DFT results

## NiAuPb2 (P-3m1), -2.4% biaxial strain in the (10-10) plane
LDA results
remark: doubtful
E(ε) − E(0): 10.41 meV/atom

## Ga2AlP2As (Imm2), +2% biaxial strain in the (010) plane
PET-OMAD-S (machine-learned potential) results
E(ε) − E(0): 7.998 meV/atom
average in-plane normal stress (+ tensile, − compressive): 2.985 GPa

## TiCu3 (Pmmn), -3% uniaxial strain along [010], other dimensions held
EAM (force field) results
E(ε) − E(0): 3.917 meV/atom
longitudinal stress in uniaxial tension (+) or compression (−): -3.434 GPa

## CoMo3 (Immm), +1% uniaxial strain along [001]
EAM (force field) results
E(ε) − E(0): 1.036 meV/atom
longitudinal stress in uniaxial tension (+) or compression (−): 2.229 GPa